DFT results

* hexagonal Co₃Mo₃Nb [P-6m2, No. 187], -2.25% strain along the [11-20] axis, no transverse cell relaxation: HSEsol density of states within about 0.2 eV of the Fermi level 0.593 states/eV per atom
* orthorhombic chromium dibromide (CrBr₂) [Cmc2₁, No. 36]: HSE06+D3 (remark: not the ground state) density 4.191 g/cm³, mean distance to the nearest neighbour 2.538 Å, lattice constant a 3.649 Å, lattice constant b 7.297 Å, lattice constant c 12.61 Å, mean distance from the Br site to its 2 nearest neighbours 2.538 Å; vs experimental value: CrBr2 (monoclinic, C2/m): density 4.236 g/cm³ (298 K)